Q: What does optB86b-vdW give for few-layer MoS₂ (N = 3) in the AbA CaC AbA configuration (sites lettered from the bottom, anions in capitals) (remark: not checked against measurements)?
A: The van der Waals gap between the facing atomic planes of layers 1 and 2 from the bottom is 3.040 angstrom and the van der Waals gap between the facing atomic planes of layers 2 and 3 from the bottom is 3.040 angstrom.

Task: estimate the rev-vdW-DF2 result for a 5-layer stack of BN in Ab Ba Ac Cb Bc stacking (sites lettered from the bottom, anions in capitals) (remark: not checked against measurements).
Answer: van der Waals gap between the facing atomic planes of layers 1 and 2 from the bottom 3.284 angstrom, van der Waals gap between the facing atomic planes of layers 2 and 3 from the bottom 3.259 angstrom, van der Waals gap between the facing atomic planes of layers 3 and 4 from the bottom 3.262 angstrom and van der Waals gap between the facing atomic planes of layers 4 and 5 from the bottom 3.288 angstrom

Q: What does r2SCAN+rVV10 give for a 5-layer WS₂ slab with the stacking sequence AbA BcB AbA BaB AcA (sites lettered from the bottom, anions in capitals)?
A: The van der Waals gap between the facing atomic planes of layers 1 and 2 from the bottom is 3.128 angstrom, the van der Waals gap between the facing atomic planes of layers 2 and 3 from the bottom is 3.119 angstrom, the van der Waals gap between the facing atomic planes of layers 3 and 4 from the bottom is 3.127 angstrom and the van der Waals gap between the facing atomic planes of layers 4 and 5 from the bottom is 3.128 angstrom.

Q: What does DFT-LDA give for an AbA CaC AcA-stacked WS₂/MoS₂/WS₂ heterotrilayer (bottom layer first) (sites lettered from the bottom, anions in capitals, strained to a common lattice) (remark: not checked against measurements)?
A: The van der Waals gap between the facing atomic planes of layers 1 and 2 from the bottom is 2.920 angstrom and the van der Waals gap between the facing atomic planes of layers 2 and 3 from the bottom is 2.936 angstrom.

Task: estimate the optB86b-vdW result for an 8-layer WSe₂ nanosheet with atomic planes ordered AbA BcB CaC AbA BcB CaC AbA BcB from bottom to top (sites lettered from the bottom, anions in capitals) (remark: not checked against measurements).
Answer: van der Waals gap between the facing atomic planes of layers 1 and 2 from the bottom 3.198 angstrom, van der Waals gap between the facing atomic planes of layers 2 and 3 from the bottom 3.198 angstrom, van der Waals gap between the facing atomic planes of layers 3 and 4 from the bottom 3.198 angstrom, van der Waals gap between the facing atomic planes of layers 4 and 5 from the bottom 3.199 angstrom, van der Waals gap between the facing atomic planes of layers 5 and 6 from the bottom 3.198 angstrom and van der Waals gap between the facing atomic planes of layers 6 and 7 from the bottom 3.197 angstrom